{"formula": "(10-10)-oriented TiMoN2 surface", "sg": "P-3m1", "case": "film 9.9 angstroms in thickness", "xc": "DFT-LDA", "remark": "doubtful: it includes the strain energy of another functional's geometry", "surface energy [J/m²]": 2.35}
{"formula": "Sc2TiSiO7", "sg": "Cm", "case": "(010) surface, 4.3 Å film", "xc": "DFT (PBEsol)", "mean distance to the nearest neighbour [Å]": 1.771, "distance between the film's outermost nuclei [Å]": 3.112, "shortest distance between two atoms [Å]": 1.618}
{"formula": "(001)-oriented monoclinic zinc tungstate surface", "case": "film 9.9 angstroms in thickness", "xc": "DFT (PBEsol)", "surface energy [J/m²]": 1.08}
{"formula": "K9Te3HF2", "sg": "P-3m1", "xc": "DFT (PBE)", "electron effective mass [electron masses]": 0.44}